Calculated properties

r2SCAN-D4//ωB97X-D3(BJ) gives gaseous Mo(SiCl2I)I3 (remark: the singlet is spin-contaminated, so the true gap may be twice this) an energy of the singlet relative to the triplet of 41.7 kJ/mol.

ωB97M-V//ωB97X-D3(BJ) gives gaseous Re(OOH)Cl4 (remark: the singlet is spin-contaminated, so the true gap may be twice this; strong spin-orbit coupling is left out) an energy of the singlet relative to the triplet of 32.4 kJ/mol.

ωB97M-V//ωB97X-D3(BJ) gives gaseous Ni(EtCp)(CH3) (remark: the singlet is spin-contaminated, so the true gap may be twice this) an energy of the singlet relative to the triplet of 39.2 kJ/mol.

ωB97M(2)//PBE0-D3(BJ) predicts that gaseous IrCl3 has an energy of the singlet relative to the triplet of 11.2 kJ/mol.

r2SCAN-D4//ωB97X-D3(BJ) predicts that gaseous RhCl2F has an energy of the singlet relative to the triplet of 41.1 kJ/mol.

r2SCAN-D4//ωB97X-D3(BJ) gives gaseous Co(cyclo[C(CH2CH2)CHCHCHCH])(EtCp) (remark: a species has a lower, rearranged form) an energy of the singlet relative to the triplet of -1.0 kJ/mol.

r2SCAN-D4//ωB97X-D3(BJ) gives gaseous Mo(GeH3O)(OH)Cl2 (remark: the singlet is spin-contaminated, so the true gap may be twice this) an energy of the singlet relative to the triplet of 40.7 kJ/mol.

ωB97M-V//ωB97X-D3(BJ) predicts that gaseous Co(OOH)(CO)3 has an energy of the singlet relative to the triplet of 33.1 kJ/mol.